Simulation summary

## AgCu2O4 in P-1, P-1 order with 67% unlike pairs
MACE-MPA-0 (machine-learned potential) results
volume: 13.6 Å³/atom